When titanium at the coincidence interface joining Ru(0001) to a graphene bilayer (a single solute atom per 0.82 nm², 13:16 in-plane cell ratio, misoriented by 13.9°, graphene strained -1%/-1%) is calculated with r²SCAN+rVV10 (remark: not checked against measurements; an idealized interface, with no sites tried inside the graphene), the free-surface segregation energy from a substitutional site in bulk Ru (negative if bound) (solute on the graphene fracture surface) is 4.49 eV.